r²SCAN run on rhombohedral Pd20Te7 in R-3 finished: shear modulus = 23 GPa, Young's modulus = 66 GPa
r2SCAN+rVV10 run on monoclinic ordered Bi2Se2.5S0.5 in C2/m finished: shear modulus = 20 GPa, Young's modulus = 51 GPa